binary-encounter-Bethe (BEB) theory on Hartree-Fock orbitals with an ωB97M-V threshold run on gaseous Mo(allyl)3, name: tris(allyl)molybdenum (remark: not checked against measurements; Hartree-Fock's electronic state may differ from DFT's) finished: electron-impact ionization rate coefficient (Maxwellian electrons, kT = 2 eV) = 1.5e-15 m³/s, electron-impact ionization rate coefficient (Maxwellian electrons, kT = 3 eV) = 8.7e-15 m³/s, electron-impact ionization rate coefficient (Maxwellian electrons, kT = 5 eV) = 4.6e-14 m³/s, electron-impact ionization rate coefficient (Maxwellian electrons, kT = 10 eV) = 2.1e-13 m³/s
binary-encounter-Bethe (BEB) theory on Hartree-Fock orbitals with an ωB97M-V threshold run on gaseous AuMe(PH3), name: methyl(phosphine)gold (remark: not checked against measurements; Hartree-Fock's electronic state may differ from DFT's) finished: electron-impact ionization rate coefficient (Maxwellian electrons, kT = 2 eV) = 4.7e-16 m³/s, electron-impact ionization rate coefficient (Maxwellian electrons, kT = 3 eV) = 3.4e-15 m³/s, electron-impact ionization rate coefficient (Maxwellian electrons, kT = 5 eV) = 2e-14 m³/s, electron-impact ionization rate coefficient (Maxwellian electrons, kT = 10 eV) = 1e-13 m³/s
binary-encounter-Bethe (BEB) theory on Hartree-Fock orbitals with an ωB97M-V threshold run on gaseous HONO, name: nitrous acid (remark: not checked against measurements) finished: electron-impact ionization rate coefficient (Maxwellian electrons, kT = 2 eV) = 3.2e-17 m³/s, electron-impact ionization rate coefficient (Maxwellian electrons, kT = 3 eV) = 3.5e-16 m³/s, electron-impact ionization rate coefficient (Maxwellian electrons, kT = 5 eV) = 3e-15 m³/s, electron-impact ionization rate coefficient (Maxwellian electrons, kT = 10 eV) = 2e-14 m³/s
binary-encounter-Bethe (BEB) theory on Hartree-Fock orbitals with an ωB97M-V threshold run on gaseous MoMeCl3, name: trichloro(methyl)molybdenum (remark: not checked against measurements; Hartree-Fock's electronic state may differ from DFT's) finished: electron-impact ionization rate coefficient (Maxwellian electrons, kT = 2 eV) = 3.5e-16 m³/s, electron-impact ionization rate coefficient (Maxwellian electrons, kT = 3 eV) = 2.9e-15 m³/s, electron-impact ionization rate coefficient (Maxwellian electrons, kT = 5 eV) = 2e-14 m³/s, electron-impact ionization rate coefficient (Maxwellian electrons, kT = 10 eV) = 1.1e-13 m³/s
binary-encounter-Bethe (BEB) theory on Hartree-Fock orbitals with an ωB97M-V threshold run on gaseous HfI2, name: hafnium diiodide (remark: not checked against measurements; Hartree-Fock's electronic state may differ from DFT's; spin-contaminated) finished: electron-impact ionization rate coefficient (Maxwellian electrons, kT = 2 eV) = 1.2e-15 m³/s, electron-impact ionization rate coefficient (Maxwellian electrons, kT = 3 eV) = 7.4e-15 m³/s, electron-impact ionization rate coefficient (Maxwellian electrons, kT = 5 eV) = 3.7e-14 m³/s, electron-impact ionization rate coefficient (Maxwellian electrons, kT = 10 eV) = 1.5e-13 m³/s
binary-encounter-Bethe (BEB) theory on Hartree-Fock orbitals with an ωB97M-V threshold run on gaseous Ti(MeCp)F3, name: trifluoro(methylcyclopentadienyl)titanium (remark: not checked against measurements; Hartree-Fock's electronic state may differ from DFT's) finished: electron-impact ionization rate coefficient (Maxwellian electrons, kT = 2 eV) = 2.6e-16 m³/s, electron-impact ionization rate coefficient (Maxwellian electrons, kT = 3 eV) = 2.1e-15 m³/s, electron-impact ionization rate coefficient (Maxwellian electrons, kT = 5 eV) = 1.5e-14 m³/s, electron-impact ionization rate coefficient (Maxwellian electrons, kT = 10 eV) = 9.3e-14 m³/s
binary-encounter-Bethe (BEB) theory on Hartree-Fock orbitals with an ωB97M-V threshold run on gaseous Ti(CH2SiMe3)Cl3, name: trichloro(trimethylsilylmethyl)titanium (remark: not checked against measurements; Hartree-Fock's electronic state may differ from DFT's) finished: electron-impact ionization rate coefficient (Maxwellian electrons, kT = 2 eV) = 3.5e-16 m³/s, electron-impact ionization rate coefficient (Maxwellian electrons, kT = 3 eV) = 3.6e-15 m³/s, electron-impact ionization rate coefficient (Maxwellian electrons, kT = 5 eV) = 2.9e-14 m³/s, electron-impact ionization rate coefficient (Maxwellian electrons, kT = 10 eV) = 1.7e-13 m³/s
binary-encounter-Bethe (BEB) theory on Hartree-Fock orbitals with an ωB97M-V threshold run on gaseous TiCl3(NMe2), name: trichloro(dimethylamido)titanium (remark: not checked against measurements; Hartree-Fock's electronic state may differ from DFT's) finished: electron-impact ionization rate coefficient (Maxwellian electrons, kT = 2 eV) = 3.1e-16 m³/s, electron-impact ionization rate coefficient (Maxwellian electrons, kT = 3 eV) = 2.9e-15 m³/s, electron-impact ionization rate coefficient (Maxwellian electrons, kT = 5 eV) = 2.2e-14 m³/s, electron-impact ionization rate coefficient (Maxwellian electrons, kT = 10 eV) = 1.2e-13 m³/s
binary-encounter-Bethe (BEB) theory on Hartree-Fock orbitals with an ωB97M-V threshold run on gaseous Ni(PF3)3, name: tris(trifluorophosphine)nickel (remark: not checked against measurements; its ionization threshold is unsure; Hartree-Fock's electronic state may differ from DFT's) finished: electron-impact ionization rate coefficient (Maxwellian electrons, kT = 2 eV) = 2.2e-16 m³/s, electron-impact ionization rate coefficient (Maxwellian electrons, kT = 3 eV) = 1.6e-15 m³/s, electron-impact ionization rate coefficient (Maxwellian electrons, kT = 5 eV) = 1.1e-14 m³/s, electron-impact ionization rate coefficient (Maxwellian electrons, kT = 10 eV) = 7.2e-14 m³/s
binary-encounter-Bethe (BEB) theory on Hartree-Fock orbitals with an ωB97M-V threshold run on gaseous SeF2, name: selenium difluoride (remark: not checked against measurements) finished: electron-impact ionization rate coefficient (Maxwellian electrons, kT = 2 eV) = 1.2e-16 m³/s, electron-impact ionization rate coefficient (Maxwellian electrons, kT = 3 eV) = 9.3e-16 m³/s, electron-impact ionization rate coefficient (Maxwellian electrons, kT = 5 eV) = 5.7e-15 m³/s, electron-impact ionization rate coefficient (Maxwellian electrons, kT = 10 eV) = 3.1e-14 m³/s
binary-encounter-Bethe (BEB) theory on Hartree-Fock orbitals with an ωB97M-V threshold run on gaseous Si(CF3)Cl3, name: trichloro(trifluoromethyl)silane (remark: not checked against measurements) finished: electron-impact ionization rate coefficient (Maxwellian electrons, kT = 2 eV) = 9.9e-17 m³/s, electron-impact ionization rate coefficient (Maxwellian electrons, kT = 3 eV) = 1.3e-15 m³/s, electron-impact ionization rate coefficient (Maxwellian electrons, kT = 5 eV) = 1.2e-14 m³/s, electron-impact ionization rate coefficient (Maxwellian electrons, kT = 10 eV) = 7.7e-14 m³/s
binary-encounter-Bethe (BEB) theory on Hartree-Fock orbitals with an ωB97M-V threshold run on gaseous Zn(Me-amd)2, name: bis(N,N'-dimethylacetamidinato)zinc (remark: not checked against measurements) finished: electron-impact ionization rate coefficient (Maxwellian electrons, kT = 2 eV) = 1.6e-15 m³/s, electron-impact ionization rate coefficient (Maxwellian electrons, kT = 3 eV) = 8.5e-15 m³/s, electron-impact ionization rate coefficient (Maxwellian electrons, kT = 5 eV) = 4.5e-14 m³/s, electron-impact ionization rate coefficient (Maxwellian electrons, kT = 10 eV) = 2.1e-13 m³/s
binary-encounter-Bethe (BEB) theory on Hartree-Fock orbitals with an ωB97M-V threshold run on gaseous MgHEt, name: ethylhydridomagnesium (remark: not checked against measurements) finished: electron-impact ionization rate coefficient (Maxwellian electrons, kT = 2 eV) = 4.8e-16 m³/s, electron-impact ionization rate coefficient (Maxwellian electrons, kT = 3 eV) = 3.2e-15 m³/s, electron-impact ionization rate coefficient (Maxwellian electrons, kT = 5 eV) = 1.8e-14 m³/s, electron-impact ionization rate coefficient (Maxwellian electrons, kT = 10 eV) = 7.9e-14 m³/s
binary-encounter-Bethe (BEB) theory on Hartree-Fock orbitals with an ωB97M-V threshold run on gaseous Ti(iPr)(OMe)3, name: isopropyltrimethoxotitanium (remark: not checked against measurements; Hartree-Fock's electronic state may differ from DFT's) finished: electron-impact ionization rate coefficient (Maxwellian electrons, kT = 2 eV) = 5.2e-16 m³/s, electron-impact ionization rate coefficient (Maxwellian electrons, kT = 3 eV) = 4e-15 m³/s, electron-impact ionization rate coefficient (Maxwellian electrons, kT = 5 eV) = 2.7e-14 m³/s, electron-impact ionization rate coefficient (Maxwellian electrons, kT = 10 eV) = 1.5e-13 m³/s
binary-encounter-Bethe (BEB) theory on Hartree-Fock orbitals with an ωB97M-V threshold run on gaseous BrCN, name: cyanogen bromide (remark: not checked against measurements) finished: electron-impact ionization rate coefficient (Maxwellian electrons, kT = 2 eV) = 8.9e-17 m³/s, electron-impact ionization rate coefficient (Maxwellian electrons, kT = 3 eV) = 9.2e-16 m³/s, electron-impact ionization rate coefficient (Maxwellian electrons, kT = 5 eV) = 7.1e-15 m³/s, electron-impact ionization rate coefficient (Maxwellian electrons, kT = 10 eV) = 4.1e-14 m³/s
binary-encounter-Bethe (BEB) theory on Hartree-Fock orbitals with an ωB97M-V threshold run on gaseous FeCpH(CO)2, name: dicarbonyl(cyclopentadienyl)hydridoiron (remark: not checked against measurements; Hartree-Fock's electronic state may differ from DFT's) finished: electron-impact ionization rate coefficient (Maxwellian electrons, kT = 2 eV) = 9.2e-16 m³/s, electron-impact ionization rate coefficient (Maxwellian electrons, kT = 3 eV) = 5.2e-15 m³/s, electron-impact ionization rate coefficient (Maxwellian electrons, kT = 5 eV) = 2.7e-14 m³/s, electron-impact ionization rate coefficient (Maxwellian electrons, kT = 10 eV) = 1.3e-13 m³/s